Calculated properties

DFT-LDA run on L12 ytterbium trialuminide, (311) surface plane, 7.6-Å-thick slab finished: density of electronic states g(E) within roughly 0.2 eV on either side of the Fermi level = 0.461 states/eV per atom
HSE06 hybrid DFT run on MgLaNiAl (Cmc21), (110) surface plane, 4.0-Å-thick slab finished: density of electronic states g(E) within roughly 0.2 eV on either side of the Fermi level = 0.653 states/eV per atom
HSE06 hybrid DFT run on Rh2Pt (P-3m1), (0001) surface plane, 13.2-Å-thick slab finished: density of electronic states g(E) within roughly 0.2 eV on either side of the Fermi level = 1.045 states/eV per atom
DFT (PBEsol) run on Sc5In4Ga (P4/mmm) finished: density of electronic states g(E) within roughly 0.2 eV on either side of the Fermi level = 0.878 states/eV per atom, Voigt–Reuss–Hill shear modulus = 42.34 GPa, VRH-averaged elastic modulus E = 107.1 GPa, stiffness matrix element C11 = 118.0 GPa, stiffness matrix element C12 = 40.36 GPa, stiffness matrix element C13 = 65.53 GPa
HSE06 hybrid DFT run on Au2Cu3Al2, (001) thin film, ~13 Å thick, indexed on the ordered crystal's axes finished: density of electronic states g(E) within roughly 0.2 eV on either side of the Fermi level = 0.318 states/eV per atom
HSE06+D3(BJ) run on NbSn3S8 (C2/m), two-dimensional crystal, number of layers: 1 finished: density of electronic states g(E) within roughly 0.2 eV on either side of the Fermi level = 0.131 states/eV per atom
HISS run on Ni3P (Cmcm), (001) surface, 9.9 Å film finished: density of electronic states g(E) within roughly 0.2 eV on either side of the Fermi level = 0.350 states/eV per atom
DFT (PBEsol) run on Ba2Cu6P3 (P-62m), (10-10) surface plane, 13.3-Å-thick slab finished: density of electronic states g(E) within roughly 0.2 eV on either side of the Fermi level = 0.262 states/eV per atom
HSE06 hybrid DFT run on Ir2Co, (110) thin film, ≈9-Å-thick layer, film plane {100} in the underlying cubic frame, outermost Co exchanged for Rh finished: density of electronic states g(E) within roughly 0.2 eV on either side of the Fermi level = 0.696 states/eV per atom, spin polarisation of the electronic states near the Fermi level = -17.97 %, largest local spin magnetic moment μ_spin = 2.271 μB
DFT (PBEsol) run on Hf3Co2Au3 (P-62m), (10-10) surface plane, 12.0-Å-thick slab finished: density of electronic states g(E) within roughly 0.2 eV on either side of the Fermi level = 0.617 states/eV per atom
DFT (PBEsol) run on HfPdCuIn (F-43m), (110) surface plane, 9.1-Å-thick slab finished: density of electronic states g(E) within roughly 0.2 eV on either side of the Fermi level = 0.595 states/eV per atom
MS-PBEl run on Ag4Cu (C2/c) finished: density of electronic states g(E) within roughly 0.2 eV on either side of the Fermi level = 0.260 states/eV per atom
r2SCAN meta-GGA run on CrPd3Cu3, (0001) film, about 11 Å thick (on the ordered crystal's own axes) (remark: not the ground state) finished: density of electronic states g(E) within roughly 0.2 eV on either side of the Fermi level = 0.619 states/eV per atom, spin polarisation of the electronic states near the Fermi level = 61.46 %, largest local spin magnetic moment μ_spin = 3.646 μB
HSE06 hybrid DFT run on Sr3MgIn2 (P4/mmm), (110) surface, 11.5 Å film (remark: doubtful) finished: density of electronic states g(E) within roughly 0.2 eV on either side of the Fermi level = 0.612 states/eV per atom
N12 run on NiIn6Bi2 (P-62m), (10-10) surface plane, 20.6-Å-thick slab (remark: doubtful) finished: density of electronic states g(E) within roughly 0.2 eV on either side of the Fermi level = 0.457 states/eV per atom
r2SCAN meta-GGA run on HfZr3NbN5 (Imm2) finished: density of electronic states g(E) within roughly 0.2 eV on either side of the Fermi level = 0.351 states/eV per atom